| Compound | Space group | Functional | Result |
|---|---|---|---|
| TiCl$_{3}$ | Immm | r2SCAN+rVV10 | maximum local magnetic moment 0.79 Bohr magnetons; volume magnetization μ$_{0M}$ 0.13 T; magnitude of the spin polarization at the Fermi level 100 %; magnetic energy difference ΔE = E$_{other}$ − E$_{FM}$ (lowest-energy other order) 1 meV per magnetic atom |
| KFeSi$_{2}$O$_{6}$ | P1 | r2SCAN+U | maximum local magnetic moment 3.74 Bohr magnetons; volume magnetization μ$_{0M}$ 0.00 T; magnetic energy difference ΔE = E$_{other}$ − E$_{FM}$ (lowest-energy other order) -111.9 meV per magnetic atom |
| CrVOF3 | P1 | r2SCAN+U | maximum local magnetic moment 3.02 Bohr magnetons; volume magnetization μ$_{0M}$ 0.98 T; magnetic energy difference ΔE = E$_{other}$ − E$_{FM}$ (lowest-energy other order) 3 meV per magnetic atom |
| Cr2S2Cl | Pnma | DFT-r2SCAN | maximum local magnetic moment 3.27 Bohr magnetons; volume magnetization μ$_{0M}$ 0.87 T; magnitude of the spin polarization at the Fermi level 100 %; magnetic energy difference ΔE = E$_{other}$ − E$_{FM}$ (lowest-energy other order) 7 meV per magnetic atom |